DFT results

LDA gives BaAlSiH (space group P3m1) a CBM effective mass of 0.26 m_0. rSCAN gives wurtzite AlP a CBM effective mass of 0.32 m_0. PBEsol gives MgGeN2 (space group R3m) (remark: doubtful: the gap is so narrow that the bands may be inverted) a CBM effective mass of 0.11 m_0. SCAN gives cuprite (Cu₂O) (-1.5% (001) biaxial strain, out-of-plane dimension fixed) a CBM effective mass of 0.94 m_0. As measured, unstrained Cu2O (Pn-3m) has an electron mass of 0.99 m_e. PBEsol gives ScAlN₂ (space group R3̄m) (biaxial ε∥ = +1.6%, (0001) plane) a CBM effective mass of 0.36 m_0. PBEsol+SOC gives GaAlN₂ (space group R3m) (3 GPa) a CBM effective mass of 0.23 m_0. PBE gives vacancy-ordered double perovskite Rb2ZrCl6 (space group Fm-3m) (remark: doubtful) a CBM effective mass of 1.94 m_0. WC gives clausthalite (PbSe) a CBM effective mass of 0.12 m_0. Experiment gives PbSe (Fm-3m) an electron mass of 0.3 m_e (NaCl type, 300 K, density-of-states).